According to hybrid DFT (HSE06), hexagonal caesium manganese bromide (#194) (-2% biaxial strain in the (0001) plane) (remark: not the ground state) has an electron effective mass m* of 1.05 mₑ.
At the SOGGA11 level, orthorhombic InAl4P4As (#44) (remark: doubtful) shows an electron effective mass m* of 0.34 mₑ.
At the DFT (r2SCAN) level, orthorhombic Cs2KRbMg2Cd2Sb4 (#42) shows an electron effective mass m* of 0.17 mₑ.
According to DFT (r2SCAN), cubic LiTiRhGe (#216) has an electron effective mass m* of 0.79 mₑ.
According to DFT (LDA), CuNCO (P21/m) (-0.75% biaxial strain in the (001) plane) (remark: doubtful) has an electron effective mass m* of 1.35 mₑ.
At the SOGGA11 level, tetragonal CdHgSi2P4 (#82) shows an electron effective mass m* of 0.35 mₑ.
According to DFT (r2SCAN), monoclinic Hg3ZrSe2Br6 (#14) has an electron effective mass m* of 0.86 mₑ.
According to DFT (LDA), triclinic C2F6Hg2O6S2 (#2) (at 1.5 GPa) (remark: doubtful) has an electron effective mass m* of 3.99 mₑ.
According to DFT (r2SCAN), rhombohedral InGa3S4 (#160) has an electron effective mass m* of 0.22 mₑ.
According to DFT (PBEsol), HfSiO4 (Cmmm) (-1.2% biaxial strain in the (010) plane) has an electron effective mass m* of 0.55 mₑ.
At the DFT (PBEsol) level, Na2LiSbSe4 (I-4) shows an electron effective mass m* of 0.71 mₑ.
According to DFT (r2SCAN), hexagonal barium difluoride (#194) (at 12 GPa) has an electron effective mass m* of 0.55 mₑ.
At the hybrid DFT (HSE06) level, InSbS2 (R3m) (+0.75% biaxial strain in the (0001) plane) (remark: doubtful) shows an electron effective mass m* of 0.29 mₑ.
At the hybrid DFT (HSE06) level, α-Al4SiC4 shows an electron effective mass m* of 0.32 mₑ.
At the r2SCAN+D3(BJ)-ATM level, C2H6N4Se2 (P21/c) (at 3 GPa) shows an electron effective mass m* of 2.26 mₑ.
According to DFT (LDA), orthorhombic elemental chlorine (#64) (+1.5% uniaxial strain along [100]) (remark: doubtful: the cell may not be fully relaxed) has an electron effective mass m* of 1.86 mₑ.
At the DFT (LDA) level, trigonal MgCdS2 (#156) shows an electron effective mass m* of 0.18 mₑ.
At the r2SCAN+D3(BJ) level, monoclinic C6H4ClNO (#4) (remark: doubtful) shows an electron effective mass m* of 2.89 mₑ.
According to SCAN, trigonal W3Se2Te4 (#156) (+1.6% uniaxial strain along [1-100], other dimensions held) (remark: doubtful: the gap is so narrow that the bands may be inverted) has an electron effective mass m* of 0.40 mₑ.
According to hybrid DFT (HSE06), Mg3Cd2ZnO6 (P3m1) has an electron effective mass m* of 0.40 mₑ.
According to mBJ, trigonal ZnMg5Se4Te2 (#156) has an electron effective mass m* of 0.29 mₑ.
At the SCAN level, M'-lutetium orthotantalate (+0.75% biaxial strain in the (010) plane) shows an electron effective mass m* of 2.00 mₑ.
At the DFT (r2SCAN) level, monoclinic InAl7As7P (#8) (remark: doubtful) shows an electron effective mass m* of 0.33 mₑ.
According to DFT (r2SCAN), orthorhombic Cs2Mg2Zn6As3P3 (#42) (Fmm2 order with 57% unlike pairs) has an electron effective mass m* of 0.24 mₑ.